formula & space group & method & result \\
\hline
Li2GdDyF8 & I-4 & r²SCAN & local magnetic moment on Gd excluding the Dy 4f moments 6.87 μ_B \\
As2 Ce1 Dy1 O2 Zn2 & P4mm, #99 & r²SCAN & local magnetic moment on Ce excluding the Dy 4f moments 0.89 μ_B \\